DFT results

MoWPt$_{4}$ (C2/m), ε$_{biax}$ = -1.6% in the (100) plane
functional: DFT (r2SCAN)
near-Fermi-level density of states (DOS, window half-width ≈ 0.2 eV): 0.531 states/eV per atom
strain energy: 15.95 meV per atom
avg. in-plane stress (+ = tension): -10.93 GPa

VSn2Se6 (C2/m), +3% uniaxial strain along [010]
functional: MS-PBEl
near-Fermi-level density of states (DOS, window half-width ≈ 0.2 eV): 0.318 states/eV per atom
near-E$_{F}$ spin polarization: 62.78 %
maximum spin magnetic moment on a single atom: 1.529 μB

1T-TiTe$_{2}$, ε$_{biax}$ = -1% in the (11$\bar{2}$0) plane
functional: HSE06+D3(BJ)
near-Fermi-level density of states (DOS, window half-width ≈ 0.2 eV): 0.308 states/eV per atom
Fermi velocity averaged over the Fermi surface: 5.660 10⁵ m/s
strain energy: 1.512 meV per atom
avg. in-plane stress (+ = tension): -1.070 GPa

Mo4AuGeC2 (P-6m2), -2.4% uniaxial strain along [11-20], other dimensions held
functional: MS0
near-Fermi-level density of states (DOS, window half-width ≈ 0.2 eV): 0.536 states/eV per atom